formula & symmetry & case & method & remark & electron work function [eV] \\
\hline
BaMg3 (0001) surface & P6_3/mmc & thickness t = 5.4 Å & PBEsol & doubtful & 2.65 \\
TaNbNi & Fddd & (010) surface, 4.2 Å film & HSE06 & - & 4.04 \\
PdNi4 & - & (110)-cut slab, film thickness ~8 Å, {210}-oriented with respect to the parent cubic axes, Co in place of the outermost Ni & LDA & - & 4.23 \\
Ru2Co2NiSi10 & - & (110) film, about 9 Å thick (on the ordered crystal's own axes), with Ir for the outermost Co & vdW-DF & - & 4.76 \\
PtPd5 (010) surface & C2/m & thickness t = 12.4 Å & r2SCAN & - & 4.88 \\
Ti2PtSi2 & P4/mbm & (100) surface, 6.2 Å film & r2SCAN & - & 3.98 \\
Ir4Al & - & (100)-cut slab, film thickness ~9 Å, {310}-oriented with respect to the parent cubic axes, Pt in place of the outermost Ir & PBEsol & - & 5.10 \\
Ag2CuIn4 & C2/m & (001) surface, 5.4 Å film & LDA & - & 4.46 \\